Calculated properties

parallel bilayer of GaSe-type AlTe with its upper layer shifted 1/6 of the cell's long diagonal from AbbA AbbA stacking, sites lettered from the bottom, anions in capitals, AbbA BccB is at 1/3 / r²SCAN+rVV10 (remark: not checked against measurements) / E_rel (reference: AbbA BccB stacking): 47.09 meV per unit cell / interlayer gap Δz between the interfacial atomic planes: 4.042 Å / electrostatic potential difference (vacuum above minus vacuum below): -2.7 mV
non-inverted GaS bilayer with AbbA AbbA stacking (sites lettered from the bottom, anions in capitals), at -2% biaxial strain, sites lettered from the bottom, anions in capitals / optB86b-vdW (remark: not checked against measurements) / E_rel (reference: AbbA BccB stacking): 59.38 meV per unit cell / interlayer gap Δz between the interfacial atomic planes: 3.719 Å